With r2SCAN, we obtain for RuP3O9 (space group P-1) a ratio of bulk to shear moduli (K/G) of 0.83, a speed of longitudinal sound waves of 4.68 km/s, a shear wave velocity of 3.19 km/s, an average sound velocity of 3.48 km/s, a θ_Debye of 429 K and a minimum phonon thermal conductivity of 1.1 W m-1 K-1.

With r2SCAN, we obtain for Y2ScSnC (space group P4/mmm) a mean energy of the filled tin 5p states measured from the Fermi level of -2.59 eV, a C 2p electron count per atom (filled states) of 3.4 and a mean energy of the filled carbon 2p states measured from the Fermi level of -2.68 eV.

With r2SCAN, we obtain for TiFe3Si2 (space group P-3m1) a B_0 of 258 GPa.

Calculations on ordered CaTe0.2Se0.8 (space group I4/m) with r2SCAN+rVV10 yield a computed minimum direct band gap of 2.79 eV and a computed energy gap including spin-orbit interaction of 2.12 eV.

With r2SCAN, we obtain for La6CoIn2N (space group P-1) an E_form of -0.58 eV/atom.

Calculations on VCu (space group P21/m) with r2SCAN yield a cell volume per atom of 12.6 Å³ per atom.

With r2SCAN, we obtain for La2Ag2Sn (space group P4/mbm) a Sn 5s electron count per atom (filled states) of 1.5, a mean energy of the filled tin 5s states measured from the Fermi level of -7.21 eV, a Sn 5p electron count per atom (filled states) of 3.1 and a mean energy of the filled tin 5p states measured from the Fermi level of -1.85 eV.

With r2SCAN, we obtain for TmNiGa2 (space group Cmcm) a 400–700 nm absorption cross section per volume of a sphere in water in the small-particle limit of 16 μm²/μm³ and a 700–1350 nm absorption cross section per volume of a sphere in water in the small-particle limit of 5.2 μm²/μm³.